## Rb3Pr2PmS6 (C2/m, #12)
r²SCAN+rVV10 shifted to the HSE06 gap results
refractive index in the long-wavelength limit: 2.16
optical dielectric constant: 4.66
n at 589 nm: 2.27
double refraction at long wavelengths: 0.106
Δn at 589 nm: 0.135
Abbe number (νd): 14

## CsKAgP (P21/m, #11)
r²SCAN+rVV10 shifted to the HSE06 gap results
refractive index in the long-wavelength limit: 2.53
optical dielectric constant: 6.42
n at 589 nm: 3.19
double refraction at long wavelengths: 0.363
Δn at 589 nm: 1.284
absorption threshold for vertical transitions at α = 1 μm⁻¹: 1.98 eV

## Ca5MgCl12 (C2/m, #12)
r²SCAN+rVV10 shifted to the HSE06 gap results
refractive index in the long-wavelength limit: 1.68
optical dielectric constant: 2.82
n at 589 nm: 1.70
double refraction at long wavelengths: 0.037
Δn at 589 nm: 0.039
Abbe number (νd): 47

## Li2MnSnCl6 (R3, #146)
r²SCAN+U shifted to the HSE06 gap results
refractive index in the long-wavelength limit: 1.92
optical dielectric constant: 3.70
n at 589 nm: 1.98
double refraction at long wavelengths: 0.012
Δn at 589 nm: 0.011
Abbe number (νd): 21

## CsTl2LaCl6 (R3)
r²SCAN+rVV10 shifted to the HSE06 gap results
refractive index in the long-wavelength limit: 1.77
optical dielectric constant: 3.14
n at 589 nm: 1.81
double refraction at long wavelengths: 0.021
Δn at 589 nm: 0.023
Abbe number (νd): 30

## Li4RaAs2 (R-3m, #166)
r²SCAN shifted to the HSE06 gap results
refractive index in the long-wavelength limit: 2.78
optical dielectric constant: 7.75
n at 589 nm: 3.43
double refraction at long wavelengths: 0.225
Δn at 589 nm: 0.355
absorption threshold for vertical transitions at α = 1 μm⁻¹: 1.75 eV

## Cu2MgBr4 (I-42m)
r²SCAN+rVV10 shifted to the HSE06 gap results
refractive index in the long-wavelength limit: 1.92
optical dielectric constant: 3.68
n at 589 nm: 1.97
double refraction at long wavelengths: 0.020
Δn at 589 nm: 0.026
Abbe number (νd): 24

## Ba2CrUO6 (Fm-3m)
r²SCAN+U shifted to the HSE06 gap results
refractive index in the long-wavelength limit: 2.12
optical dielectric constant: 4.48
n at 589 nm: 2.17
Abbe number (νd): 30
absorption threshold for vertical transitions at α = 1 μm⁻¹: 4.40 eV
calculated onset–gap separation (E_onset − E_gap): 0.60 eV

## CsBaYCl6 (P-31c)
r²SCAN+rVV10 shifted to the HSE06 gap results
refractive index in the long-wavelength limit: 1.61
optical dielectric constant: 2.58
n at 589 nm: 1.63
double refraction at long wavelengths: 0.022
Δn at 589 nm: 0.023
Abbe number (νd): 44

## NiSc2B4O10 (P21/c, #14)
r²SCAN+U shifted to the HSE06 gap results
refractive index in the long-wavelength limit: 1.88
optical dielectric constant: 3.52
n at 589 nm: 1.90
double refraction at long wavelengths: 0.047
Δn at 589 nm: 0.050
Abbe number (νd): 53

## Y(NH3)Br3 (P-1)
r²SCAN+rVV10 shifted to the HSE06 gap results
refractive index in the long-wavelength limit: 1.79
optical dielectric constant: 3.20
n at 589 nm: 1.83
double refraction at long wavelengths: 0.051
Δn at 589 nm: 0.056
Abbe number (νd): 30

## SrMg2ReN4 (Pmn21, #31)
r²SCAN shifted to the HSE06 gap results
refractive index in the long-wavelength limit: 2.66
optical dielectric constant: 7.06
n at 589 nm: 2.15
double refraction at long wavelengths: 0.170
Δn at 589 nm: 0.392
absorption threshold for vertical transitions at α = 1 μm⁻¹: 1.22 eV

## Li2LaCeF8 (I-4, #82)
r²SCAN+U shifted to the HSE06 gap results
refractive index in the long-wavelength limit: 1.48
optical dielectric constant: 2.19
n at 589 nm: 1.49
double refraction at long wavelengths: 0.021
Δn at 589 nm: 0.022
Abbe number (νd): 110

## BaAg2Te2 (P-1, #2)
r²SCAN+rVV10 shifted to the HSE06 gap results
refractive index in the long-wavelength limit: 2.88
optical dielectric constant: 8.32
n at 589 nm: 3.50
double refraction at long wavelengths: 0.209
Δn at 589 nm: 0.378
absorption threshold for vertical transitions at α = 1 μm⁻¹: 1.84 eV

## BaCa2Sb2 (P-3m1, #164)
r²SCAN+rVV10 shifted to the HSE06 gap results
refractive index in the long-wavelength limit: 2.65
optical dielectric constant: 7.02
n at 589 nm: 3.30
double refraction at long wavelengths: 0.032
Δn at 589 nm: 0.158
absorption threshold for vertical transitions at α = 1 μm⁻¹: 2.16 eV

## SrLu2O4 (Pnma, #62)
r²SCAN shifted to the HSE06 gap results
refractive index in the long-wavelength limit: 1.93
optical dielectric constant: 3.74
n at 589 nm: 1.96
double refraction at long wavelengths: 0.035
Δn at 589 nm: 0.038
Abbe number (νd): 48

## AgRhS2 (R-3m, #166)
r²SCAN shifted to the HSE06 gap results
refractive index in the long-wavelength limit: 3.17
optical dielectric constant: 10.0
n at 589 nm: 3.94
double refraction at long wavelengths: 0.009
Δn at 589 nm: 0.431
absorption threshold for vertical transitions at α = 1 μm⁻¹: 2.15 eV

## K3MnO4 (I-42m, #121)
r²SCAN+U shifted to the HSE06 gap results
refractive index in the long-wavelength limit: 1.72
optical dielectric constant: 2.95
n at 589 nm: 1.76
double refraction at long wavelengths: 0.008
Δn at 589 nm: 0.010
Abbe number (νd): 23

## RbK3Au2Bi2 (Pm)
r²SCAN+rVV10 shifted to the HSE06 gap results
refractive index in the long-wavelength limit: 2.92
optical dielectric constant: 8.54
n at 589 nm: 4.51
double refraction at long wavelengths: 0.773
Δn at 589 nm: 2.193
absorption threshold for vertical transitions at α = 1 μm⁻¹: 1.79 eV

## K2TlLaF8 (P2/m, #10)
r²SCAN shifted to the HSE06 gap results
refractive index in the long-wavelength limit: 1.54
optical dielectric constant: 2.39
n at 589 nm: 1.56
double refraction at long wavelengths: 0.026
Δn at 589 nm: 0.029
Abbe number (νd): 48

## Na2Ag2HfSe4 (C2/m, #12)
r²SCAN shifted to the HSE06 gap results
refractive index in the long-wavelength limit: 2.74
optical dielectric constant: 7.51
n at 589 nm: 3.14
double refraction at long wavelengths: 0.374
Δn at 589 nm: 0.739
absorption threshold for vertical transitions at α = 1 μm⁻¹: 1.26 eV

## Sn4GeTe4Se (R3m, #160)
r²SCAN+rVV10 shifted to the HSE06 gap results
refractive index in the long-wavelength limit: 6.20
optical dielectric constant: 38.4
n at 589 nm: 5.39
double refraction at long wavelengths: 0.285
Δn at 589 nm: 0.716
absorption threshold for vertical transitions at α = 1 μm⁻¹: 0.53 eV

## Ba3Rh2WO9 (P63/mmc, #194)
r²SCAN shifted to the HSE06 gap results
refractive index in the long-wavelength limit: 2.36
optical dielectric constant: 5.56
n at 589 nm: 2.47
double refraction at long wavelengths: 0.065
Δn at 589 nm: 0.080
Abbe number (νd): 15

## CaLaON (Pbcm)
r²SCAN shifted to the HSE06 gap results
refractive index in the long-wavelength limit: 2.21
optical dielectric constant: 4.88
n at 589 nm: 2.37
double refraction at long wavelengths: 0.182
Δn at 589 nm: 0.287
absorption threshold for vertical transitions at α = 1 μm⁻¹: 2.40 eV